Simulation summary

formula, space group, case, theory, result
Mg₆BaGe₂, No. 123, Be interstitial, r2SCAN, Be binding energy (one added atom) -1.60 eV; relaxation volume of one Be interstitial 23.7 Å³; Be-induced change in net cell magnetic moment (one atom added) 0.00 μB
Hf₃Te₂, No. 139, -, optB86b-vdW, V/N 24 A^3/atom